First-principles data

## rock-salt YN(110) [Fm-3m, #225], slab thickness = 6.9 Å
PBE results
ionization energy: 2.86 eV

## theta-Al2O3 [C2/m], (001) surface, 5.5 Å film
PBE results
electron affinity χ: 3.54 eV
expt.: Al2O3 (phase not stated): electron affinity = 1.92 eV

## NbMoSe4 (niobium molybdenum selenide) [Cm, #8]
PBE+D3(BJ) results
cell volume per atom: 20.0 Å³/atom

## wurtzite InAs [P63mc, #186], Ar_i^0, supercell of 36 atoms
r2SCAN results
largest atomic shift in the host crystal: 0.166 Å

## AgBiS2 [R-3m], (11-20) surface, 4.1 Å film
PBEsol results
electron affinity χ: 3.21 eV

## Nb-W-Mo compound NbWMo [Fmm2, #42], (010)-oriented surface, slab thickness = 9.1 Å
PBE results
electronic density of states near the Fermi level (within about 0.2 eV): 0.858 states/eV per atom

## GaAlNP [P3m1, #156]
LDA results
remark: doubtful: it includes the strain energy of another functional's geometry
ΔEf: -0.64 eV/atom

## Ce2NiSi3 (cerium nickel silicide) [P-6m2, #187], (11-20)-oriented surface, slab thickness = 4.0 Å
PBEsol results
mean NN distance: 2.451 Å
film thickness measured between the outermost atomic centers: 2.383 Å
separation of the closest pair of atoms: 2.279 Å

## GeBiSbTe4 [R3m, #160], nanosheet, 2-layer slab
r2SCAN results
remark: doubtful
ionization energy: 4.12 eV

## PdNiGeSi [Pmc21], (010) surface, 5.9 Å film
r2SCAN results
γ_surf: 1.68 J/m²

## Si5C4Ge [Cm], neutral C vacancy (site 2 of 2), 30-atom cell, from the pure elements
AM05 results
remark: doubtful: it includes the strain energy of another functional's geometry
E_f: 3.19 eV

## Sb4As3Br3 [C2/m, #12], nanosheet, 1-layer-thick film
PBE+D3(BJ) results
mean NN distance: 2.812 Å
thickness between the outermost atoms: 7.098 Å
unit-cell parameter a: 4.011 Å
lattice constant b: 7.196 Å